## HfCd6O8 in Fm-3m
r2SCAN results
formation energy from the elements: -1.7 eV/atom

## In4N2PAs in Pm
SG4 results
density of electronic states g(E) within roughly 0.2 eV on either side of the Fermi level: 0.162 states/eV per atom

## Ag2Ga2S3Te in C2, +1.5% biaxial strain in the (010) plane
revPBE0 results
cell volume per atom: 25 A^3/atom

## CdPd2Ca2 in Immm
r²SCAN+D3(BJ)-ATM results
formation energy from the elements: -0.7 eV/atom

## MoReS3Te in P3m1
vdW-DF3-opt1 results
density of electronic states g(E) within roughly 0.2 eV on either side of the Fermi level: 0.362 states/eV per atom

## MoTaCN in Imm2
PBEsol+DMFT results
highest long-lived on-site d-electron moment in the paramagnetic (PM) phase: 0.000 μ_B
max. instantaneous d moment: 1.695 μ_B
m*/m_band: 1.065

## Na4AuBr3 in Cmmm
PBEsol results
formation energy from the elements: -1.2 eV/atom

## CuAgYSi2 in I-4m2
PBEsol results
min. optical phonon freq. at Γ (imag. as negative): 117.0 cm^-1
phonon-limited basal-plane resistivity at 300 K: 10.16 uOhm cm
c-axis electron-phonon resistivity at 300 K: 11.83 uOhm cm
electron-phonon coupling constant λ: 0.180
electronic mean free path ℓ at 300 K: 19.47 nm

## WNb in Cmmm
r2SCAN results
electron-phonon coupling constant λ: 0.299
electronic mean free path ℓ at 300 K: 14.10 nm

## TiHfOS in P63mc
MACE-MPA-0 (machine-learned potential) results
remark: doubtful: it relaxed to a cell whose proportions differ from the given one's by over 8%
C44: 66.70 GPa
Poisson's ratio from the Hill-averaged bulk and shear moduli: 0.321
longitudinal sound speed in the polycrystalline material: 5.152 km s⁻¹
isotropic aggregate VS: 2.647 km s⁻¹
θD from elastic constants: 371.1 K

## In3PtBa in I4mm
SevenNet-l3i5 (machine-learned potential) results
min. optical phonon freq. at Γ (imag. as negative): 41.62 cm^-1

## ordered Ge0.25Si0.75O2 in P2/m
r²SCAN+rVV10 results
theoretical direct gap Eg,dir: 4.811 eV

## CaBa5 in P4/mmm
AM05 results
cell volume per atom: 53 A^3/atom

## FeSc5Se6 in P-31m, at the lattice parameters of Sc5FeTe6
PBEsol+SOC results
theoretical electronic band gap: 0.0 eV

## SnIn2Se5 in P1
r2SCAN results
min. optical phonon freq. at Γ (imag. as negative): 31.05 cm^-1

## ordered Au2Te0.5Se2.5 in I4/m
r2SCAN results
min. optical phonon freq. at Γ (imag. as negative): -30.88 cm^-1